Simulation summary

Task: estimate the DFT-r2SCAN result for Y2MoRu3 (space group R-3m, rhombohedral).
Answer: G 47.4 GPa, elastic modulus (E) 130 GPa, lateral contraction ratio ν 0.37, ρ 8.78 g cm⁻³, incompressibility K 165 GPa and universal anisotropic index 0.60

Task: estimate the DFT-r2SCAN result for CuIn2GeO6 (space group P1, triclinic).
Answer: hole effective mass m_h* at 11° from the b* axis 5.7 m_0, effective hole mass 16° away from the [1−1−1] direction 14 m_0 and m_h at 23° to [100] 19 m_0

Q: What does DFT-HSE06 give for LiCa2SiN3 (space group P21/c, monoclinic)?
A: The computed minimum direct band gap is 4.08 eV and the computed electronic band gap E_g with SOC included is 4.01 eV.

Task: estimate the r2SCAN+rVV10 result for C10H8ClN3O2Zn (space group P-1, triclinic).
Answer: elastic tensor component C11 19.0 GPa, elastic tensor component C12 11.9 GPa, elastic tensor component C13 10.8 GPa, elastic tensor component C22 25.2 GPa, elastic tensor component C23 10.2 GPa and elastic tensor component C33 50.8 GPa

Task: estimate the r2SCAN+rVV10 result for Hf3TiTe8 (space group R-3m, rhombohedral) (remark: metallic, and in good metals electrons carry most of the heat).
Answer: K/μ 1.78, longitudinal sound velocity 2.55 km/s, v_t 1.44 km/s, average acoustic velocity 1.60 km/s, Debye characteristic temperature 152 K and minimum phonon thermal conductivity 0.31 W/m·K

Q: What does r2SCAN shifted to the HSE06 gap give for Nd4N2Se3 (space group C2/c, monoclinic)?
A: The n(0) is 2.62, the ε_∞ is 6.84, the refractive index n (λ = 589 nm) is 2.84, the birefringence in the long-wavelength limit is 0.056, the 589 nm birefringence is 0.086 and the photon energy at which the direct absorption coefficient reaches 1 μm⁻¹ is 2.42 eV.

Task: estimate the r2SCAN+rVV10 result for RbCdSb (space group P63/mmc).
Answer: closest Cd–Sb contact distance 2.79 angstrom and closest Rb–Cd contact distance 3.88 angstrom

Q: What does DFT-r2SCAN give for LaPd4Cu2Al (space group R-3m, rhombohedral)?
A: The mean atoms-in-molecules (AIM) charge on La is 1.54 e, the mean atoms-in-molecules (AIM) charge on Pd is -0.89 e, the mean atoms-in-molecules (AIM) charge on Cu is 0.06 e and the mean atoms-in-molecules (AIM) charge on Al is 1.91 e.

Q: What does DFT-r2SCAN give for KNaTa2O6 (space group P4/mmm, tetragonal)?
A: The computed minimum direct band gap is 2.74 eV and the computed electronic band gap E_g with SOC included is 2.56 eV.

Q: What does DFT-r2SCAN give for SrMg2InGa (space group I4mm)?
A: The V_zz(Ga) is 1.00 ×10²¹ V/m², the gallium electric field gradient (EFG) asymmetry parameter is 0.00, the Ga NQCC (absolute value) is 4.16 MHz and the position of the highest-frequency peak in the gallium NQR spectrum is 2.08 MHz.

Task: estimate the DFT-r2SCAN result for NdPS4 (space group I41/acd, tetragonal).
Answer: bulk modulus 40 GPa

Q: What does DFT-r2SCAN give for LaHfCo6B4 (space group Pmmm, orthorhombic)?
A: The N(E_F) with SOC is 0.21 per eV per atom and the E_coh (SOC) is 5.57 eV atom⁻¹.

Task: estimate the DFT-r2SCAN result for Ba7Ag4Au (space group Cm, monoclinic).
Answer: ΔH_f -0.26 eV atom⁻¹

Q: What does r2SCAN+rVV10 give for C9H12ClN3O4 (space group P-1)?
A: The N 2p orbital occupancy per atom is 3.2, the band center ε_2p − E_VBM of occupied N states is -6.66 eV, the Cl 3p orbital occupancy per atom is 5.7 and the band center ε_3p − E_VBM of occupied Cl states is -0.65 eV.

Q: What does r2SCAN shifted to the HSE06 gap give for Li2Ag3PuO6 (space group C2/m, monoclinic)?
A: The refractive index at 589 nm for light polarized along a is 3.21, the b-axis refractive index at 589 nm is 3.27 and the refractive index n for 589 nm light polarised normal to (001) is 3.76.

Task: estimate the DFT-r2SCAN result for LaCuAl5 (space group P4/mmm, tetragonal).
Answer: λ at the reflectance dip 690 nm and dip reflectivity R_dip 57 %

Q: What does r2SCAN+rVV10 give for Y7FeCl12 (space group R-3, rhombohedral)?
A: The ΔE_hull is 40 meV atom⁻¹, the cohesive energy per atom is 4.73 eV atom⁻¹ and the ρ is 3.41 g cm⁻³.

Q: What does r2SCAN+rVV10 give for As2Se3 (space group P-1, triclinic)?
A: The K/μ is 2.54, the longitudinal sound velocity is 2.32 km/s, the v_t is 1.18 km/s, the average acoustic velocity is 1.32 km/s, the Debye characteristic temperature is 130 K and the minimum phonon thermal conductivity is 0.28 W/m·K.
When As2Se3 (amorphous) is measured, the longitudinal speed of sound is 2.25 km/s, the transverse speed of sound is 1.29 km/s (290 K) and the Debye temperature is 144 K (low-temperature limit).

Q: What does DFT-r2SCAN give for La3YSn2 (space group Ibam)?
A: The D(E_F) is 0.69 per eV per atom.

Task: estimate the DFT-r2SCAN result for BaAu2GaSi (space group P4/nmm, tetragonal).
Answer: Ba 5p orbital occupancy per atom 6.0, Ba 5p-band center vs. E_F (occupied states) -13.25 eV, Au 5d orbital occupancy per atom 9.6, Au 5d-band center vs. E_F (occupied states) -5.05 eV, Ga 4s orbital occupancy per atom 1.4 and Ga 4s-band center vs. E_F (occupied states) -5.97 eV

Task: estimate the r2SCAN+rVV10 shifted to the HSE06 gap result for RbPrHgSe3 (space group Cmcm, orthorhombic).
Answer: refractive index at 589 nm for light polarized along a 2.80, b-axis refractive index at 589 nm 2.62 and refractive index for 589 nm light polarised parallel to the c-axis 2.81

Task: estimate the DFT-r2SCAN result for LaHf2Ir2 (space group I4/mmm, tetragonal).
Answer: ΔH_f -0.90 eV atom⁻¹

Q: What does DFT-r2SCAN give for recoil-free γ-ray resonance absorption by europium-151 in EuB12H12 (space group P31c, trigonal)?
A: The Eu Mössbauer isomer shift with respect to EuF3 is -15.2 mm/s, the Eu quadrupole coupling constant is -6.08 mm/s, the V_zz(Eu) is -4.84 ×10²¹ V/m² and the europium electric field gradient (EFG) asymmetry parameter is 0.00.

Task: estimate the DFT-r2SCAN result for YRhAu2 (space group I4/mmm, tetragonal).
Answer: N(E_F) with SOC 0.25 per eV per atom

Task: estimate the r2SCAN shifted to the HSE06 gap result for Ag3PdF6 (space group P21/c).
Answer: n(0) 2.14, ε_∞ 4.59, refractive index n (λ = 589 nm) 2.87, birefringence in the long-wavelength limit 0.141, 589 nm birefringence 0.491 and photon energy at which the direct absorption coefficient reaches 1 μm⁻¹ 1.84 eV

Q: What does DFT-r2SCAN give for LaNi2GaP (space group P4/nmm, tetragonal)?
A: The maximum ρλ over the transport axes is 17.8 ×10⁻¹⁶ Ω m².

Task: estimate the r2SCAN+rVV10 shifted to the HSE06 gap result for LiCSO3F3 (space group P21/c, monoclinic).
Answer: index of refraction at 589 nm along a principal axis tilted 6° from a 1.46, b-axis refractive index at 589 nm 1.48 and principal refractive index at 589 nm (axis nearly normal to the ab plane) 1.49

Q: What does DFT-r2SCAN give for Ti2PtCu (space group I4/mmm, tetragonal)?
A: The closest Ti–Cu contact distance is 2.75 angstrom and the closest Ti–Pt contact distance is 2.75 angstrom.

Task: estimate the DFT-r2SCAN result for YScCr2B8 (space group Pmc21).
Answer: elastic tensor component C44 244 GPa, elastic tensor component C55 206 GPa and elastic tensor component C66 206 GPa

Q: What does DFT-r2SCAN give for Sc3MgIn4 (space group I4/mmm, tetragonal)?
A: The D(E_F) is 0.47 per eV per atom.

Q: What does r2SCAN+U give for Np(PO4)Cl (space group C2/m, monoclinic)?
A: The average QTAIM atomic volume of Np is 16.3 Å³, the average QTAIM atomic volume of P is 2.8 Å³, the average QTAIM atomic volume of O is 14.8 Å³ and the average QTAIM atomic volume of Cl is 27.1 Å³.

Q: What does DFT-r2SCAN give for Ho3GaS6 (space group Cmc21, orthorhombic)?
A: The elastic tensor component C44 is 26.4 GPa, the elastic tensor component C55 is 28.7 GPa and the elastic tensor component C66 is 26.1 GPa.